Within DFT (r2SCAN), the Tm-Al compound Tm2Al3 [Fdd2, #43] is found to have a formation energy per atom of -0.48 eV atom⁻¹.